Calculated properties

crystal	symmetry	theory	remark	shortest interatomic distance [Å]
InMnF3	C2/m	HSE06	not the ground state	2.034
Sr2Pd2In3	C2/m	r2SCAN	-	2.748
W4Mo2C3	Cm	r2SCAN	-	2.093
Nb4W3	Cm	r2SCAN	-	2.745
Rb2CdZn2S4	C2/m	HSE06	-	2.311
TiPd2Au4	C2/m	r2SCAN	-	2.762
Ag2SiTe3	P2_1/c	PBEsol	-	2.487
LaScNiS3	P2_1/m	r2SCAN	-	2.249
RbTlO	C2/m	HSE06	-	2.316
CoSi	P2_1/c	r2SCAN	-	2.281
Ga2AlAsTe3	Cm	HSE06	-	2.473
ordered Hg0.5Zn0.5S	Cm	HSE06	-	2.342
Cd2ZnWO6	P21/c	HSE06	-	1.909
W5Mo	C2/m	r2SCAN	-	2.739
Pt4Cu3Al	C2/m	r2SCAN	-	2.613
CaTa2O6	C2/m	HSE06	-	1.810